Calculations on Rb2WF4Cl2 (C2/m) with r²SCAN yield a formation energy of -2.39 eV per atom.